Calculated properties

We ran r2SCAN meta-GGA on Mg5Pd6Cu [Immm] and found that its width of hyperbolic range is 0.00 eV and its mean interband ε2 from 800 to 2500 nm is 21.
We ran r²SCAN+U on Fe5Cr(PO4)6 [R3, #146] and found that its magnetisation is 0.055 T.
We ran r²SCAN+rVV10 on NaCa2PuBr8 [P2/m, #10] and found that its magnetisation is 0.15 T.
When MnPt3O6 [Cmmm, #65] is calculated with HSE06 hybrid DFT, the calculated band gap is 1.26 eV.
When Sr2RhN [P4/mmm, #123] is calculated with r²SCAN+rVV10, the shear modulus is 27.6 GPa, the Young's modulus is 72.2 GPa, the Poisson ratio is 0.31, the density is 4.53 g/cm³, the hydrostatic bulk modulus is 56.2 GPa and the universal anisotropy index is 6.4.
We ran r²SCAN+U on Ca2PtPuO6 [C2/m, #12] and found that its formation energy is -2.57 eV per atom.
When NbNiRuPt [Pmmm] is calculated with r2SCAN meta-GGA, the electrons per atom (filled shells, Nb 4d) is 4.1, the band centre from the Fermi level (filled shells, Nb 4d) is -3.50 eV, the electrons per atom (filled shells, Ni 3d) is 8.7, the band centre from the Fermi level (filled shells, Ni 3d) is -2.15 eV, the electrons per atom (filled shells, Ru 4d) is 7.4 and the band centre from the Fermi level (filled shells, Ru 4d) is -2.75 eV.
We ran r2SCAN meta-GGA on Ni3Rh2Pt3 [Immm, #71] and found that its site moments (Rh) is 0.90 μB.